According to ωB97M-V//ωB97X-D3(BJ), the gas-phase dissociation HfF4(PMe3)⁻ → HfF3(PMe3) + F⁻ (remark: not checked against measurements; the ion is at best metastable; a dipole-bound anion wouldn't show in this basis) has a dissociation energy D_0 of 3.44 eV.
At the ωB97M-V//ωB97X-D3(BJ) level, the gas-phase dissociation WF5(OEt)⁻ → WF5 + OEt⁻ (remark: not checked against measurements) shows a dissociation energy D_0 of 4.73 eV.